{"formula": "Cd4Te3Se", "sg": "No. 25", "case": "substitutional Mn impurity at the Cd site (MnCd), Wyckoff 1a (0, 0, 0), at the chemical potential limit that most favors the defect", "xc": "r2SCAN+rVV10 with HSE06 band edges", "remark": "further charges may be stable", "E_f(q = +2, E_F = E_VBM) [eV]": 1.09, "E_f(q = +1, E_F = E_VBM) [eV]": 0.55, "E_f(q = 0, E_F = E_VBM) [eV]": 0.33}
{"formula": "β-TiAl2O5", "case": "substitutional Nb impurity at the Ti site (NbTi), under the most favorable growth conditions for the defect", "xc": "r2SCAN with HSE06 band edges", "remark": "further charges may be stable", "E_f(q = +1, E_F = E_VBM) [eV]": -3.02}
{"formula": "SnNb2O6", "sg": "C2/c", "case": "interstitial Sn, in the growth that favours it most", "xc": "r2SCAN with HSE06 band edges", "remark": "further charges may be stable", "E_f(q = +2, E_F = E_VBM) [eV]": -0.83}
{"formula": "ZrSrO3", "sg": "No. 62", "case": "native O interstitial (O_{i}), under the most favorable growth conditions for the defect", "xc": "r2SCAN with HSE06 band edges", "E_f(q = +2, E_F = E_VBM) [eV]": 0.78}
{"formula": "CdCON2H4Cl2", "sg": "No. 2", "case": "substitutional S impurity at the N site (SN), Wyckoff position 2i (0.48, 0.06, 0.8), chemical potentials set by the decomposition products", "xc": "r2SCAN+rVV10 with HSE06 band edges", "E_f(q = +1, E_F = E_VBM) [eV]": 0.43}
{"formula": "Zn2SnSe4", "sg": "I-4", "case": "Mn on Sn's site, in the growth that favours it most", "xc": "r2SCAN+rVV10 with HSE06 band edges", "E_f(q = +1, E_F = E_VBM) [eV]": 1.21}
{"formula": "InMg2SbN4", "sg": "No. 31", "case": "substitutional W impurity at the Sb site (WSb), in equilibrium with the host's decomposition products", "xc": "r2SCAN with HSE06 band edges", "remark": "further charges may be stable", "E_f(q = +1, E_F = E_VBM) [eV]": -1.18, "E_f(q = 0, E_F = E_VBM) [eV]": 1.03}
{"formula": "hexagonal La2O3", "sg": "P-3m1", "case": "Ca on La's site, in the growth that favours it most", "xc": "r2SCAN with HSE06 band edges", "remark": "further charges may be stable", "E_f(q = +1, E_F = E_VBM) [eV]": 0.36}